tetragonal Ho5GaS4(310) surface in No. 87
functional: learned potential, on a structure that it relaxed and DFT didn't
adsorption energy of N by a learned potential, on a structure that it relaxed and DFT didn't: -0.49 eV

tetragonal PrRh2Ge2(001) surface in No. 139
functional: learned potential, on a structure that it relaxed and DFT didn't
adsorption energy of N by a learned potential, on a structure that it relaxed and DFT didn't: -0.78 eV
adsorption energy of O by a learned potential, on a structure that it relaxed and DFT didn't: -1.40 eV
adsorption energy of N less that of O by a learned potential, on a structure that it relaxed and DFT didn't: 0.62 eV